Y3AgGeS7 in P63 / r2SCAN / rms displacement at 298 K (S, c) 0.094 Å / rms displacement at 298 K (S, perpendicular to c) 0.091 Å